When Hf2Pt2Au (P4/mbm) is calculated with DFT-r2SCAN, the calculated band gap in the presence of spin-orbit coupling is 0.00 eV. We ran DFT-r2SCAN on Bi1 O3 Y1 (Pnma, No. 62) and found that its principal EFG component Vzz at the Y site is 2.78 ×10²¹ V/m², its Y-site field-gradient asymmetry parameter is 0.76, its principal EFG component Vzz at the Bi site is 20.0 ×10²¹ V/m², its Bi-site field-gradient asymmetry parameter is 0.53, its absolute value of the nuclear quadrupole coupling constant of bismuth is 204 MHz and its highest nuclear quadrupole resonance frequency of bismuth is 33.3 MHz. When Ag2 Cl8 Rb1 Ta1 (P-1, No. 2) is calculated with r²SCAN+rVV10, the principal EFG component Vzz at the Rb site is -5.39 ×10²¹ V/m², the Rb-site field-gradient asymmetry parameter is 0.54, the absolute value of the nuclear quadrupole coupling constant of rubidium is 17.4 MHz, the highest nuclear quadrupole resonance frequency of rubidium is 9.12 MHz, the principal EFG component Vzz at the Ag site is 11.0 ×10²¹ V/m² and the Ag-site field-gradient asymmetry parameter is 0.28. We ran r²SCAN+rVV10 on Cl6 Mg1 Pu1 Rb1 (P-31c, No. 163) and found that its net magnetization is 0.21 T.